Simulation summary

## VSiC2 (R3m)
PET-OMat-S (machine-learned potential) results
bulk modulus: 196 GPa

## TlRhS2 (R3m)
PET-OMAD-S (machine-learned potential) results
shear modulus (Hill average): 24.12 GPa
Young's modulus (Hill average): 64.71 GPa
elastic constant C11: 122.3 GPa
elastic constant C12: 58.23 GPa
elastic constant C13: 46.69 GPa
elastic constant C33: 81.69 GPa

## VW4Si3 (I4/mcm)
PET-OMAD-S (machine-learned potential) results
formation energy: -0.35 eV/atom

## Lu2ScAlO6 (C2/m)
WC results
formation energy: -3.52 eV/atom